Sr2Ag2SeTeF2 (space group Cm) | DFT (r2SCAN) | formation enthalpy -2.20 eV per atom
Ta2Co3NiSi4 (space group P-4m2) | vdW-DF-cx (remark: doubtful: it includes the strain energy of another functional's geometry) | formation enthalpy -0.50 eV per atom
MgLa2CoC (space group P4/mmm) | DFT (PBEsol) | formation enthalpy -0.11 eV per atom
Ba4Zn2N2AsP (space group Pm) | hybrid DFT (HSE06) | formation enthalpy -0.82 eV per atom
Ga2AsTe (space group P6_3/mmc) | rev-vdW-DF2 (remark: doubtful: it includes the strain energy of another functional's geometry) | formation enthalpy -0.13 eV per atom
ordered PbS0.4Te0.6 (space group R-3m) | PET-OMAD-S (machine-learned potential) | formation enthalpy -0.43 eV per atom
CaPb2Hf3O9 (space group Cmmm) | hybrid DFT (HSE06) | formation enthalpy -2.89 eV per atom
Nb2PtLi3 (space group Pmm2) | PET-OMat-S (machine-learned potential) (remark: doubtful: it relaxed to a cell whose proportions differ from the given one's by over 8%) | formation enthalpy 0.13 eV per atom
Na2Bi2O2SSe (space group P4mm) | r2SCAN+D3(BJ) | formation enthalpy -1.11 eV per atom
Ag6Cu (space group C2/m) | DFT (r2SCAN) | formation enthalpy 0.05 eV per atom
In3Ag2Co2Sb3 (space group P3m1) | DFT (r2SCAN) | formation enthalpy 0.05 eV per atom
Sc2InAlN4 (space group P4mm) | hybrid DFT (HSE06) | formation enthalpy -1.22 eV per atom
Ga2SSe2 (space group C2/m) | DFT (PBEsol) | formation enthalpy -0.47 eV per atom
LaNiCd (space group P-62m) | MACE-MPA-0 (machine-learned potential) | formation enthalpy -0.34 eV per atom
Rh2GeAs (space group Pmc21) | rev-vdW-DF2 (remark: doubtful: it includes the strain energy of another functional's geometry) | formation enthalpy -0.54 eV per atom
ZrPdSi3 (space group P2/m) | DFT (r2SCAN) | formation enthalpy -0.53 eV per atom
Hf2RhZn3 (space group P4mm) | DFT (PBEsol) | formation enthalpy -0.33 eV per atom
Cs3K2AuP2 (space group R-3m) | DFT (PBEsol) | formation enthalpy -0.35 eV per atom
MoCu2 (space group I4/mmm) | WC (remark: doubtful: it includes the strain energy of another functional's geometry) | formation enthalpy 0.19 eV per atom
Ga5AlP4Sb2 (space group P3m1) | r2SCAN-L (remark: doubtful: it includes the strain energy of another functional's geometry) | formation enthalpy -0.35 eV per atom
Nb2NiCo3 (space group R-3m) | RPA@r2SCAN | formation enthalpy -0.13 eV per atom
Ru3Ir2Ni2 (space group R-3m) | r2SCAN+rVV10 (remark: doubtful: it includes the strain energy of another functional's geometry) | formation enthalpy 0.12 eV per atom
Cu2InGaS4 (space group I-42m) | DFT (PBEsol) | formation enthalpy -0.56 eV per atom
Mg2LaTaO6 (space group R3) | r2SCAN+rVV10 (remark: doubtful: it includes the strain energy of another functional's geometry) | formation enthalpy -3.32 eV per atom